Calculated properties

Sc6AsS5 in C2/m, (010) face, 16.5 Å film by r2SCAN+rVV10 -> density of states within about 0.2 eV of the Fermi level 0.450 states/eV per atom
La5RuSe4 in I4/m by r2SCAN -> density of states within about 0.2 eV of the Fermi level 0.807 states/eV per atom
Ir2Sn3 in C2/c by PBEsol -> density of states within about 0.2 eV of the Fermi level 0.363 states/eV per atom
AgCu9 in P4/mmm, (110) surface, 7.3 Å film by r2SCAN -> density of states within about 0.2 eV of the Fermi level 0.329 states/eV per atom
GaRuMg, (100)-oriented slab, about 10 Å thick (on the ordered crystal's own axes), with Al for the outermost Ga by r2SCAN -> density of states within about 0.2 eV of the Fermi level 0.499 states/eV per atom
Ba2Au2Sn in Immm, (010) surface, 9.6 Å film by r2SCAN (remark: doubtful) -> density of states within about 0.2 eV of the Fermi level 0.311 states/eV per atom
Al2Nb2Ti3 in R-3m by rev-vdW-DF2 -> density of states within about 0.2 eV of the Fermi level 1.206 states/eV per atom
WTaC2 in P-6m2 by r2SCAN -> density of states within about 0.2 eV of the Fermi level 0.416 states/eV per atom
ZnAu2Sc in Fm-3m, (110) face, 6.9 Å film by optPBE-vdW -> density of states within about 0.2 eV of the Fermi level 0.533 states/eV per atom
ZrTiZnGa in I-4m2, (100) surface, 4.1 Å film by LDA -> density of states within about 0.2 eV of the Fermi level 1.910 states/eV per atom
Ce2O2S in P-3m1, (11-20) surface, 7.8 Å film by PBEsol+SOC -> density of states within about 0.2 eV of the Fermi level 2.386 states/eV per atom, largest spin moment on one atom 0.826 μB, largest orbital moment on one atom, in size 0.775 μB
Cu4MnS5 in I-4, (100) face, 12.1 Å film by BEEF-vdW -> density of states within about 0.2 eV of the Fermi level 0.453 states/eV per atom, spin polarisation near the Fermi level 40.33 %, largest spin moment on one atom 2.060 μB
Al6RhIr5 in Cmmm, (010) face, 12.7 Å film by r2SCAN -> density of states within about 0.2 eV of the Fermi level 0.287 states/eV per atom
NiNbSi2 in P4/nmm, (100) face, 3.5 Å film by HSE06 (remark: doubtful) -> density of states within about 0.2 eV of the Fermi level 0.268 states/eV per atom
Ir2Zr2La in I4/mmm, (100) face, 9.0 Å film by optB88-vdW -> density of states within about 0.2 eV of the Fermi level 1.214 states/eV per atom
Ru2CuAl3 in Cmmm, (010) surface, 18.7 Å film by PBEsol -> density of states within about 0.2 eV of the Fermi level 0.354 states/eV per atom
Y3FeAg in P21/m by r2SCAN -> density of states within about 0.2 eV of the Fermi level 1.021 states/eV per atom
Al5TaTi4 in P2/m, (110) face, 10.3 Å film by HSE06 -> density of states within about 0.2 eV of the Fermi level 0.587 states/eV per atom
Ni2CoV3Si3 in P3m1, (11-20) face, 7.4 Å film by r2SCAN+rVV10 -> density of states within about 0.2 eV of the Fermi level 0.699 states/eV per atom
CuAuBa2 in R3m, (11-20) face, 4.5 Å film by PBEsol -> density of states within about 0.2 eV of the Fermi level 0.518 states/eV per atom
Ga3Pd2Y3Ge in P-62m by HSE06 -> density of states within about 0.2 eV of the Fermi level 0.226 states/eV per atom
PtPdGe in I-4m2 by LDA -> density of states within about 0.2 eV of the Fermi level 0.285 states/eV per atom, mean Fermi velocity 9.506 10⁵ m/s
BaPdInSn2 in I4mm, (100) surface, 9.7 Å film by HSE06 -> density of states within about 0.2 eV of the Fermi level 0.444 states/eV per atom
TaIr2 in Cmmm by BLYP -> density of states within about 0.2 eV of the Fermi level 0.501 states/eV per atom
Al4Cr in I4/m, (101) face, 12.1 Å film by r2SCAN+SOC -> density of states within about 0.2 eV of the Fermi level 0.489 states/eV per atom, largest spin moment on one atom 3.132 μB, largest orbital moment on one atom, in size 0.009 μB
Mo2TaSe6 in Cm, nanosheet, 2 layers by r2SCAN+D3(BJ) -> density of states within about 0.2 eV of the Fermi level 0.404 states/eV per atom
CoRuZrSc in F-43m by HSE06 -> density of states within about 0.2 eV of the Fermi level 0.256 states/eV per atom, mean Fermi velocity 3.921 10⁵ m/s
NiZrGe in P63mc, (11-20) face, 4.1 Å film by r2SCAN -> density of states within about 0.2 eV of the Fermi level 0.494 states/eV per atom
AlAg2Pd2 in I4/mmm by HSE06 -> density of states within about 0.2 eV of the Fermi level 0.202 states/eV per atom
Rh3TiZr2 in Immm by PBEsol -> density of states within about 0.2 eV of the Fermi level 0.484 states/eV per atom, shear modulus (Hill average) 64.05 GPa, Young's modulus (Hill average) 172.4 GPa, Poisson's ratio (Hill average) 0.346, longitudinal speed of sound in a polycrystal 5.497 km/s, transverse speed of sound in a polycrystal 2.670 km/s
AlCuCa in I4/mmm, (100) face, 4.3 Å film by PBEsol -> density of states within about 0.2 eV of the Fermi level 0.756 states/eV per atom
VPd2 in Immm, (100) surface, 12.1 Å film by HSE06 -> density of states within about 0.2 eV of the Fermi level 0.573 states/eV per atom